MoPtNi2 (I4/mmm), neutral nickel vacancy, 32-atom simulation cell, with respect to the elemental phases
functional: DFT (r2SCAN)
formation energy: 1.6 eV

Cd7HgS2Se6 (P3m1), neutral cadmium vacancy (site 2 of 3), 32-atom simulation cell, with respect to the elemental phases
functional: SevenNet-0+D3(BJ) (machine-learned potential)
formation energy: 2.5 eV

LiAgCl2 (I-42d), neutral lithium-on-silver antisite, 32-atom simulation cell, with respect to the elemental phases
functional: r2SCAN+D3(BJ)
formation energy: -3.0 eV

Ca2NbPt3Ge4 (P-4m2), neutral hydrogen at an interstitial site, 30-atom simulation cell, with respect to the elemental phases
functional: hybrid DFT (HSE06)
remark: doubtful: it includes the strain energy of another functional's geometry
formation energy: 0.2 eV

La2AuGe (P4/mmm), neutral interstitial gold, 32-atom simulation cell, with respect to the elemental phases
functional: DFT-PBEsol
formation energy: 0.1 eV

BaSrAg2Zn2 (P-3m1), neutral zinc vacancy, 24-atom simulation cell, with respect to the elemental phases
functional: optB88-vdW
remark: doubtful: it includes the strain energy of another functional's geometry
formation energy: 0.6 eV

Hf2FeIr (P4/mmm), neutral Fe vacancy, 32-atom cell, from the pure elements
functional: DFT-PBEsol
formation energy: 0.8 eV

Cd2HgZn3S6 (Pm), neutral interstitial mercury, 24-atom simulation cell, with respect to the elemental phases
functional: r2SCAN+rVV10+SOC
remark: doubtful: it includes the strain energy of another functional's geometry
formation energy: 2.7 eV

Sn4GeSi3 (R3m), neutral silicon vacancy (next to 4 Si), 32-atom simulation cell, with respect to the elemental phases
functional: MACE-MPA-0 (machine-learned potential)
formation energy: 1.6 eV

Mn2FeGaC (P4/mmm), neutral iron-on-gallium antisite, 30-atom simulation cell, with respect to the elemental phases
functional: DFT-PBEsol
formation energy: 1.7 eV

Cs4HCl2Br (P2/m), neutral Cs vacancy (next to 2 Br, 3 Cl and 1 H), 32-atom cell, from the pure elements
functional: DFT (r2SCAN)
formation energy: 3.6 eV

La2Ir4Sn3Sb (P-4m2), neutral Sn vacancy (4-fold site), 30-atom cell, from the pure elements
functional: SevenNet-0 (machine-learned potential)
formation energy: 2.2 eV

Au4Cu3In (C2/m), neutral copper-on-gold antisite, 32-atom simulation cell, with respect to the elemental phases
functional: PET-OMAD-S (machine-learned potential)
formation energy: 0.2 eV

Y2Pd5Ag (I4/mmm), neutral yttrium-on-palladium antisite (next to 8 Pd and 4 Y), 32-atom simulation cell, with respect to the elemental phases
functional: DFT (r2SCAN)
formation energy: 1.7 eV

Co3Ni5 (Pmm2), neutral nickel vacancy (site 2 of 5), 32-atom supercell, Co-rich conditions
functional: optPBE-vdW
remark: doubtful: it includes the strain energy of another functional's geometry
formation energy: 1.2 eV

Ba3SrMg8 (R3m), neutral strontium vacancy, 48-atom simulation cell, with respect to the elemental phases
functional: DFT (r2SCAN)
remark: doubtful: it includes the strain energy of another functional's geometry
formation energy: 1.6 eV

Ge7Si4C3 (R3m), neutral Ge vacancy (site 2 of 7), 42-atom cell, from the pure elements
functional: DFT (r2SCAN)
formation energy: 1.6 eV

Pb3CdSeTe3 (Pmmm), neutral Pb vacancy (site 2 of 2), 32-atom cell, from the pure elements
functional: DFT (r2SCAN)
remark: doubtful
formation energy: 2.2 eV

Zr3MoRu2Si3 (Cm), neutral Zr vacancy (site 1 of 2), 27-atom cell, from the pure elements
functional: PET-OMat-S (machine-learned potential)
formation energy: 4.5 eV

Ag9ZnIn2 (P4/mmm), neutral In-on-Ag antisite (site 3 of 4), 24-atom cell, from the pure elements
functional: DFT-PBEsol
remark: doubtful
formation energy: 0.3 eV

Ni3CuAl2 (Cmmm), neutral nickel vacancy (next to 6 Al, 2 Cu and 4 Ni), 36-atom simulation cell, with respect to the elemental phases
functional: DFT-PBEsol
formation energy: 1.6 eV

W2Si (I4/mcm), neutral tungsten vacancy, 24-atom supercell, Si-rich conditions
functional: hybrid DFT (HSE06)
remark: doubtful: it includes the strain energy of another functional's geometry
formation energy: 1.6 eV

PdCuAl2 (P4/mmm), neutral copper-on-palladium antisite, 32-atom simulation cell, with respect to the elemental phases
functional: SevenNet-0 (machine-learned potential)
remark: doubtful: it relaxed to a cell whose proportions differ from the given one's by over 8%
formation energy: 1.4 eV

YRu2Ga2C (P4/mmm), neutral gallium vacancy, 24-atom simulation cell, with respect to the elemental phases
functional: DFT-PBEsol
formation energy: 1.4 eV